Computed values

TiO (P-62m) by DFT-r2SCAN → modulus of elasticity in shear 144.7 GPa, E-modulus 360 GPa
Al5Mn(10-14) surface (R-3c) by DFT-r2SCAN → surface energy per unit area 1.1 J/m2
BO3RbSr (P2_13) by DFT-r2SCAN → modulus of elasticity in shear 8 GPa, E-modulus 23 GPa
GaHf4Ni (P4/mcc) by DFT-r2SCAN → V/N 19 Å³/atom